PBEsol predicts that a Hf atom occupying an Y lattice site (Hf_{Y}) in MgYRh (P31m) (site fraction 1/9) has a ΔE_sub of 0.55 eV.
r²SCAN gives HfAg₃S₄ (P-43m) a lattice constant a of 6.108 Å.
r²SCAN predicts that HfTi₂MoN₄ (P2/m) (remark: doubtful: the cell and its end members may not have kept one structure) has a ΔE_mix vs. R-3m Ti₃MoN₄ and R-3m Hf₃MoN₄ of 5.731 meV atom⁻¹.
PBEsol predicts that BaNi₂Si (P6₃/mmc) has an E_form of -0.46 eV atom⁻¹.
HSE12s predicts that a (100)-oriented surface of CuZn₈ (I4/mmm) (thickness t = 8.0 Å) has a computed Eg of 0.00 eV.
r²SCAN gives a Zn atom occupying an Ag lattice site (Zn_{Ag}) in a sheet of Ag₂HfCl₆ (site fraction 1/8) a M_tot per cell of 1 Bohr magnetons and a largest local magnetic moment (spin contribution) of 0.154 Bohr magnetons.
mTASK predicts that MgCd₂Hg₂Se₅ (I-4m2) has an average electron effective mass of 0.15 m0.
HSE06 predicts that a (110)-oriented surface of Sr₂Rh₃Sb₄ (Fmmm) (thickness t = 10.3 Å) (remark: doubtful: it includes the strain energy of another functional's geometry) has a surface energy per unit area of 0.85 J/m2.